First-principles data

Task: estimate the r²SCAN result for monoclinic AlAsO₄ (space group P2₁) (remark: doubtful).
Answer: directional harmonic mean hole mass ⟨1/mh*⟩⁻¹ 3.510 m₀

Task: estimate the HISS+SOC result for trigonal Cs₂PbF₆ (space group P-3m1) (remark: doubtful).
Answer: directional harmonic mean hole mass ⟨1/mh*⟩⁻¹ 4.647 m₀

Q: What does rVV10 give for orthorhombic YTeBr (space group Pmmn)?
A: The directional harmonic mean hole mass ⟨1/mh*⟩⁻¹ is 0.473 m₀, the shear modulus (VRH average) is 9.56 GPa, the VRH Young's modulus is 25.49 GPa and the Poisson's ratio (Hill) is 0.333.

Task: estimate the LDA result for AgZnGaS3 (space group Cm) (remark: doubtful).
Answer: directional harmonic mean hole mass ⟨1/mh*⟩⁻¹ 1.077 m₀

Task: estimate the rVV10 result for a two-dimensional crystal of monoclinic AgGaP₂S₆ (space group C2) (1-layer-thick film).
Answer: directional harmonic mean hole mass ⟨1/mh*⟩⁻¹ 1.011 m₀

Task: estimate the HSE06+D3(BJ) result for a two-dimensional crystal of monoclinic MgV₂Cl₆ (space group C2/m) (1-layer-thick film) (remark: not the ground state; doubtful).
Answer: directional harmonic mean hole mass ⟨1/mh*⟩⁻¹ 4.295 m₀

Q: What does PBEsol give for Mg4Cd6SeS3Te6 (space group C2)?
A: The directional harmonic mean hole mass ⟨1/mh*⟩⁻¹ is 0.311 m₀ and the ΔE_mix vs. I-4m2 Mg₂Cd₃Se₂Te₃ and I-4m2 Mg₂Cd₃S₂Te₃ is 0.458 meV atom⁻¹.

Q: What does HSE12 give for monoclinic Ag₂N₂C₂SO (space group Pm)?
A: The directional harmonic mean hole mass ⟨1/mh*⟩⁻¹ is 0.786 m₀.

Q: What does PBEsol give for monoclinic ZnCdV₂O₇ (space group C2) (remark: doubtful)?
A: The directional harmonic mean hole mass ⟨1/mh*⟩⁻¹ is 2.475 m₀.

Task: estimate the HSE06 result for rhombohedral Ca₂ZrPbO₆ (space group R3).
Answer: directional harmonic mean hole mass ⟨1/mh*⟩⁻¹ 2.292 m₀, shear modulus (VRH average) 68.28 GPa, VRH Young's modulus 177.0 GPa, elastic tensor component C11 261.4 GPa, elastic tensor component C12 121.2 GPa and elastic tensor component C13 93.09 GPa

Task: estimate the r²SCAN result for orthorhombic Sc₂BiSbO₈ (space group Cmmm).
Answer: directional harmonic mean hole mass ⟨1/mh*⟩⁻¹ 1.701 m₀

Task: estimate the mBJ result for tetragonal PbCrO₄ (space group I4₁/a).
Answer: directional harmonic mean hole mass ⟨1/mh*⟩⁻¹ 1.240 m₀

Q: What does r²SCAN give for monoclinic SrSnS₂ (space group P2₁/m)?
A: The directional harmonic mean hole mass ⟨1/mh*⟩⁻¹ is 0.618 m₀, the shear modulus (VRH average) is 20.75 GPa, the VRH Young's modulus is 53.56 GPa, the Poisson's ratio (Hill) is 0.290 and the polycrystalline longitudinal sound velocity is 4.093 km/s.

Q: What does LDA give for monoclinic Mo₂Se₃Te (space group P2/m)?
A: The directional harmonic mean hole mass ⟨1/mh*⟩⁻¹ is 1.382 m₀.

Q: What does PBEsol give for orthorhombic Ta₃V₃N₁₀ (space group Amm2)?
A: The directional harmonic mean hole mass ⟨1/mh*⟩⁻¹ is 0.372 m₀.

Task: estimate the PBEsol result for orthorhombic MgPb₂S₃ (space group Immm) (remark: doubtful).
Answer: directional harmonic mean hole mass ⟨1/mh*⟩⁻¹ 0.257 m₀

Task: estimate the MS2 result for monoclinic SnSi₅N₈ (space group Pm).
Answer: directional harmonic mean hole mass ⟨1/mh*⟩⁻¹ 1.312 m₀ and ΔE_mix vs. P63/m Si₃N₄ and P63/m Sn₃N₄ 98.67 meV atom⁻¹

Q: What does PBEsol give for Hf3TiSe8 (space group P1) (remark: doubtful: the gap is so narrow that the bands may be inverted)?
A: The directional harmonic mean hole mass ⟨1/mh*⟩⁻¹ is 0.243 m₀.

Task: estimate the r2SCAN-L result for rhombohedral KIrS₂ (space group R3m).
Answer: directional harmonic mean hole mass ⟨1/mh*⟩⁻¹ 1.060 m₀

Q: What does r2SCAN+D3(BJ) give for monoclinic Ga₈Se₃S₅ (space group Cm)?
A: The directional harmonic mean hole mass ⟨1/mh*⟩⁻¹ is 0.408 m₀ and the ΔE_mix vs. P-6m2 GaSe and P-6m2 GaS is 6.253 meV atom⁻¹.

Task: estimate the PBEsol result for monoclinic Sr₂Sb₂O₂Te₃ (space group C2/m) (remark: doubtful: the gap is so narrow that the bands may be inverted).
Answer: directional harmonic mean hole mass ⟨1/mh*⟩⁻¹ 0.225 m₀

Q: What does PBEsol give for CsNaHgTe2 (space group I-4m2)?
A: The directional harmonic mean hole mass ⟨1/mh*⟩⁻¹ is 0.133 m₀, the shear modulus (VRH average) is 10.31 GPa, the VRH Young's modulus is 26.12 GPa, the elastic tensor component C11 is 38.60 GPa and the elastic tensor component C12 is 10.38 GPa.

Task: estimate the r²SCAN result for monoclinic LaPbO₂Cl (space group P2₁/m).
Answer: directional harmonic mean hole mass ⟨1/mh*⟩⁻¹ 1.641 m₀

Task: estimate the vdW-DF-C09 result for rhombohedral MgZn₃Ge₂O₈ (space group R-3m).
Answer: directional harmonic mean hole mass ⟨1/mh*⟩⁻¹ 1.201 m₀ and ΔE_mix vs. Fd-3m Mg₂GeO₄ and Fd-3m Zn₂GeO₄ -3.943 meV atom⁻¹

Task: estimate the PBEsol result for tetragonal B₄P₃As (space group I-42m) (remark: doubtful: it relaxed to a cell whose proportions differ from the given one's by over 8%).
Answer: directional harmonic mean hole mass ⟨1/mh*⟩⁻¹ 0.276 m₀

Q: What does r²SCAN give for hexagonal BeZn₂STe₂ (space group P6₃mc)?
A: The directional harmonic mean hole mass ⟨1/mh*⟩⁻¹ is 0.321 m₀.

Task: estimate the LDA result for monoclinic KRbSn₂SO₂ (space group C2/m).
Answer: directional harmonic mean hole mass ⟨1/mh*⟩⁻¹ 0.127 m₀

Task: estimate the r²SCAN result for tetragonal La₂Hf₂O₅Se₂ (space group I4/mmm).
Answer: directional harmonic mean hole mass ⟨1/mh*⟩⁻¹ 0.584 m₀

Q: What does r²SCAN give for orthorhombic SrZnO₂ (space group Cmcm)?
A: The directional harmonic mean hole mass ⟨1/mh*⟩⁻¹ is 1.228 m₀.

Task: estimate the AM05 result for monoclinic CdHgGeTe₄ (space group C2) (remark: doubtful).
Answer: directional harmonic mean hole mass ⟨1/mh*⟩⁻¹ 0.222 m₀

Q: What does r²SCAN give for Sn2Ge3STe4 (space group Cm)?
A: The directional harmonic mean hole mass ⟨1/mh*⟩⁻¹ is 0.235 m₀ and the median optical excitation energy is 2.141 eV.

Q: What does r²SCAN give for orthorhombic BaSrSn₂O₄ (space group Pmm2)?
A: The directional harmonic mean hole mass ⟨1/mh*⟩⁻¹ is 1.574 m₀ and the ΔE_mix vs. Pmmn SrSnO₂ and Pmmn BaSnO₂ is 14.93 meV atom⁻¹.